DFT results

## gaseous Lu(NMe2)3
PBE0-D3(BJ) results
Lu-N internuclear separation (center-ligand): 2.115 angstrom
IAO partial charge of the central Lu atom: 1.25 e
QTAIM atomic charge q(Lu) at the central atom: 2.07 e